compound	system	functional	remark	result
a-InGaZnO4 cooled at a rate of 270 × 10¹² K/s	O atom (neighbours Zn at 2.06 Å (which has 5 O), In at 2.10 Å (5 O), In at 2.14 Å (6 O), In at 2.30 Å (7 O)), undefected host, quenched structure no. 4, broadening width 1 eV, energies corrected to reproduce the experimental peak in ZnO	LAK with a full core hole on r²SCAN geometries	not checked against measurements; a learned potential made the glass	peak cross-section of the O K-edge absorption (1st of 3 peaks) 0.97 Mb; peak cross-section of the O K-edge absorption (2nd of 3 peaks) 0.73 Mb; peak cross-section of the O K-edge absorption (3rd of 3 peaks) 0.74 Mb
a-In–Ga–Zn–O with cation ratio In:Ga:Zn = 1:3:6	O atom (neighbours Ga at 1.88 Å (which has 4 O), Zn at 2.01 Å (4 O), Zn at 2.02 Å (4 O), Ga at 2.10 Å (5 O)), undefected host, quenched structure no. 2, broadening width 1 eV, energies corrected to reproduce the experimental peak in ZnO	r²SCAN with a full core hole	not checked against measurements; a learned potential made the glass	peak cross-section of the O K-edge absorption (1st of 2 peaks) 1.13 Mb; peak cross-section of the O K-edge absorption (2nd of 2 peaks) 0.97 Mb
amorphous In-Ga-Zn oxide (In:Ga:Zn = 5:1:3)	O atom (neighbours Ga at 1.80 Å (which has 4 O), In at 2.15 Å (6 O), In at 2.19 Å (6 O)), defect-free, quenched sample 1, 1 eV broadening, energy scale calibrated to ZnO's measured peak	r²SCAN with half a core hole	not checked against measurements; a learned potential made the glass	peak cross-section of the O K-edge absorption (1st of 2 peaks) 1.40 Mb; peak cross-section of the O K-edge absorption (2nd of 2 peaks) 0.96 Mb
a-In–Ga–Zn–O with cation ratio In:Ga:Zn = 4:2:3	O atom (neighbours Ga at 1.89 Å (which has 4 O), Ga at 2.11 Å (5 O), In at 2.16 Å (5 O), Zn at 2.17 Å (4 O); 1.68 Å from the defect) at an O vacancy (charge +2; the missing O was bonded to 1 In, 1 Ga and 1 Zn; nearest metals Zn at 2.0 Å, Ga at 2.5 Å, In at 2.5 Å, Zn at 3.2 Å and Ga at 3.6 Å), spectrum broadened by 1 eV, photon energies calibrated using the experimental ZnO peak	r²SCAN with half a core hole	not checked against measurements; a learned potential made the glass	peak cross-section of the O K-edge absorption (1st of 3 peaks) 1.53 Mb; peak cross-section of the O K-edge absorption (2nd of 3 peaks) 1.17 Mb; peak cross-section of the O K-edge absorption (3rd of 3 peaks) 0.45 Mb
a-In–Ga–Zn–O with cation ratio In:Ga:Zn = 1:1:4	O atom (neighbours Ga at 1.82 Å (which has 4 O), Zn at 1.94 Å (4 O), Zn at 2.08 Å (5 O)), undefected host, quenched structure no. 1, broadening width 1 eV, energies corrected to reproduce the experimental peak in ZnO	r²SCAN with a full core hole	not checked against measurements; a learned potential made the glass	peak cross-section of the O K-edge absorption (1st of 2 peaks) 1.30 Mb; peak cross-section of the O K-edge absorption (2nd of 2 peaks) 0.46 Mb
a-In–Ga–Zn–O with cation ratio In:Ga:Zn = 3:1:2	O atom (neighbours Ga at 1.89 Å (which has 4 O), Ga at 1.90 Å (3 O), Zn at 2.05 Å (4 O), Zn at 2.37 Å (4 O); 2.36 Å from the defect) at an O vacancy (charge 0; the missing O was bonded to 1 In, 1 Ga and 2 Zn; nearest metals Ga at 1.7 Å, In at 1.9 Å, Zn at 2.4 Å, Zn at 2.9 Å and Zn at 2.9 Å), spectrum broadened by 1 eV, photon energies calibrated using the experimental ZnO peak	LAK with a full core hole on r²SCAN geometries	not checked against measurements; a learned potential made the glass; includes a lasting rearrangement of the glass	peak cross-section of the O K-edge absorption (1st of 3 peaks) 1.23 Mb; peak cross-section of the O K-edge absorption (2nd of 3 peaks) 0.97 Mb; peak cross-section of the O K-edge absorption (3rd of 3 peaks) 0.38 Mb
a-In–Ga–Zn–O with cation ratio In:Ga:Zn = 5:1:6	O atom (neighbours Zn at 1.89 Å (which has 4 O), Zn at 1.91 Å (4 O), Zn at 2.07 Å (3 O), In at 2.21 Å (7 O); 2.88 Å from the defect) at an O vacancy (charge 0; the missing O was bonded to 1 In and 3 Zn; nearest metals In at 1.5 Å, Zn at 1.5 Å, Zn at 2.4 Å, Zn at 2.9 Å and In at 3.5 Å), spectrum broadened by 1 eV, photon energies calibrated using the experimental ZnO peak	LAK with a full core hole on r²SCAN geometries	not checked against measurements; a learned potential made the glass; it may ionize in a larger cell	peak cross-section of the O K-edge absorption (1st of 3 peaks) 1.11 Mb; peak cross-section of the O K-edge absorption (2nd of 3 peaks) 0.68 Mb; peak cross-section of the O K-edge absorption (3rd of 3 peaks) 0.44 Mb
a-In–Ga–Zn–O with cation ratio In:Ga:Zn = 1:1:2	O atom (neighbours Ga at 1.89 Å (which has 5 O), Zn at 1.97 Å (4 O), Zn at 2.08 Å (5 O), In at 2.18 Å (5 O)), undefected host, quenched structure no. 4, broadening width 1 eV, energies corrected to reproduce the experimental peak in ZnO	LAK with a full core hole on r²SCAN geometries	not checked against measurements; a learned potential made the glass	peak cross-section of the O K-edge absorption (1st of 4 peaks) 0.84 Mb; peak cross-section of the O K-edge absorption (2nd of 4 peaks) 0.79 Mb; peak cross-section of the O K-edge absorption (3rd of 4 peaks) 0.81 Mb; peak cross-section of the O K-edge absorption (4th of 4 peaks) 0.72 Mb
amorphous In-Ga-Zn oxide (In:Ga:Zn = 2:1:1)	O atom (neighbours In at 2.05 Å (which has 4 O), Zn at 2.10 Å (5 O), In at 2.24 Å (6 O), In at 2.29 Å (6 O)), defect-free, quenched sample 3, 1 eV broadening, energy scale calibrated to ZnO's measured peak	r²SCAN with half a core hole	not checked against measurements; a learned potential made the glass	peak cross-section of the O K-edge absorption (1st of 3 peaks) 1.11 Mb; peak cross-section of the O K-edge absorption (2nd of 3 peaks) 0.82 Mb; peak cross-section of the O K-edge absorption (3rd of 3 peaks) 0.85 Mb
non-crystalline Ga2O3	O atom (neighbours Ga at 1.82 Å (which has 4 O), Ga at 1.87 Å (5 O), Ga at 1.94 Å (5 O); 3.14 Å from the defect) at an O vacancy (charge +2; the missing O was bonded to 3 Ga; nearest metals Ga at 1.8 Å, Ga at 2.2 Å, Ga at 2.4 Å, Ga at 2.4 Å and Ga at 3.2 Å), spectrum broadened by 1 eV, photon energies calibrated using the experimental ZnO peak	LAK with a full core hole on r²SCAN geometries	not checked against measurements; a learned potential made the glass; includes a lasting rearrangement of the glass	peak cross-section of the O K-edge absorption (1st of 2 peaks) 1.07 Mb; peak cross-section of the O K-edge absorption (2nd of 2 peaks) 0.54 Mb
a-In–Ga–Zn–O with cation ratio In:Ga:Zn = 4:1:1	O atom (neighbours In at 2.09 Å (which has 5 O), In at 2.18 Å (5 O), In at 2.27 Å (5 O), In at 2.41 Å (5 O); 2.61 Å from the defect) at an O vacancy (charge 0; the missing O was bonded to 2 In and 1 Ga; nearest metals In at 1.6 Å, In at 1.8 Å, Ga at 2.8 Å, In at 3.2 Å and In at 3.9 Å), spectrum broadened by 1 eV, photon energies calibrated using the experimental ZnO peak	r²SCAN with half a core hole	not checked against measurements; a learned potential made the glass; includes a lasting rearrangement of the glass	peak cross-section of the O K-edge absorption (1st of 3 peaks) 1.12 Mb; peak cross-section of the O K-edge absorption (2nd of 3 peaks) 1.14 Mb; peak cross-section of the O K-edge absorption (3rd of 3 peaks) 0.47 Mb
amorphous InZnO_x (In/Zn = 1/1)	O atom (neighbours In at 2.02 Å (which has 4 O), In at 2.04 Å (5 O), In at 2.27 Å (6 O)), undefected host, quenched structure no. 2, broadening width 1 eV, energies corrected to reproduce the experimental peak in ZnO	r²SCAN with a full core hole	not checked against measurements; a learned potential made the glass	peak cross-section of the O K-edge absorption (1st of 4 peaks) 0.81 Mb; peak cross-section of the O K-edge absorption (2nd of 4 peaks) 0.63 Mb; peak cross-section of the O K-edge absorption (3rd of 4 peaks) 0.72 Mb; peak cross-section of the O K-edge absorption (4th of 4 peaks) 0.39 Mb
a-In–Ga–Zn–O with cation ratio In:Ga:Zn = 2:2:1	mean spectrum of 8 random O atoms, undefected host, quenched structure no. 4, broadening width 1 eV, energies corrected to reproduce the experimental peak in ZnO	LAK with a full core hole on r²SCAN geometries	not checked against measurements; a learned potential made the glass	peak cross-section of the O K-edge absorption (the only peak) 0.96 Mb
amorphous In-Ga-Zn oxide (In:Ga:Zn = 10:1:1)	O atom (neighbours Zn at 1.94 Å (which has 4 O), Ga at 1.99 Å (5 O), In at 2.19 Å (6 O), In at 2.37 Å (6 O); 1.52 Å from the defect) at an O vacancy (charge +2; the missing O was bonded to 3 In and 1 Zn; nearest metals Zn at 2.1 Å, In at 2.2 Å, In at 2.3 Å, In at 2.3 Å and Ga at 3.4 Å), 1 eV broadening, energy scale calibrated to ZnO's measured peak	r²SCAN with a full core hole	not checked against measurements; a learned potential made the glass	peak cross-section of the O K-edge absorption (1st of 2 peaks) 1.47 Mb; peak cross-section of the O K-edge absorption (2nd of 2 peaks) 0.65 Mb
amorphous In-Ga-Zn oxide (In:Ga:Zn = 3:1:1)	O atom (of a hydroxyl; neighbours In at 2.28 Å (which has 6 O), In at 2.30 Å (6 O), In at 2.31 Å (6 O); H at 0.977 Å; 0.98 Å from the defect) at interstitial H (charge +1; as a hydroxyl; nearest metals In at 2.6 Å, Zn at 2.7 Å, In at 2.7 Å, Ga at 2.7 Å and In at 2.8 Å), 1 eV broadening, energy scale calibrated to ZnO's measured peak	LAK with a full core hole on r²SCAN geometries	not checked against measurements; a learned potential made the glass	peak cross-section of the O K-edge absorption (1st of 2 peaks) 1.64 Mb; peak cross-section of the O K-edge absorption (2nd of 2 peaks) 0.90 Mb